Simulation summary

We ran r²SCAN on a neutral N-site vacancy in HfLa4N5 in I4 and found that its ΔM_tot per vacancy is 0.00 μ_B.

When a neutral O vacancy in CaLaGa3O7 in Cmm2 is calculated with HSE06, the ΔM_tot per vacancy is 0.00 μ_B.

We ran r²SCAN on a neutral As vacancy in FeAsS in P21/c and found that its ΔM_tot per vacancy is 1 μ_B.

We ran r²SCAN on a neutral N vacancy in Sc2InN in P63/mmc and found that its ΔM_tot per vacancy is 0.00 μ_B.

We ran r²SCAN+rVV10 on a neutral In-site vacancy in InSiSe3 in P-31m and found that its ΔM_tot per vacancy is 0.42 μ_B.

When a neutral O-site vacancy in LaBa3O4 in C2/m is calculated with r²SCAN, the ΔM_tot per vacancy is 0.00 μ_B.

We ran r²SCAN on a neutral Zn-site vacancy in Zn3Rh4W in P4/mmm and found that its ΔM_tot per vacancy is 0.00 μ_B.

When a neutral Ba vacancy in K3BaPt8 in R3m is calculated with r²SCAN, the ΔM_tot per vacancy is 0.00 μ_B.

When a neutral O-site vacancy in niobium(III) oxide in C2/c is calculated with r²SCAN, the ΔM_tot per vacancy is 0.00 μ_B.

When a neutral Cu-site vacancy in In2Cu2SeS3 in C2 is calculated with r²SCAN, the ΔM_tot per vacancy is 0.00 μ_B.

When a neutral I vacancy in LaIn3I6 in P21/c is calculated with r²SCAN+rVV10, the ΔM_tot per vacancy is 1 μ_B.

When a neutral O-site vacancy in 1:2 ordered perovskite barium magnesium niobate is calculated with r²SCAN, the ΔM_tot per vacancy is 0.00 μ_B.

We ran r²SCAN on a neutral O-site vacancy in IrBaO2 in Cmcm and found that its ΔM_tot per vacancy is 0.29 μ_B.

We ran r²SCAN on a neutral Al-site vacancy in AlCa3As3 in Pnma and found that its ΔM_tot per vacancy is 1.68 μ_B.

When a neutral Pr-site vacancy in Zn4Ir2Pr in P4_2/mnm is calculated with r²SCAN (remark: 4f moments left out), the ΔM_tot per vacancy is 0.00 μ_B.

We ran r²SCAN on a neutral Cd-site vacancy in Cd6PbO8 in Fm-3m and found that its ΔM_tot per vacancy is 0.00 μ_B.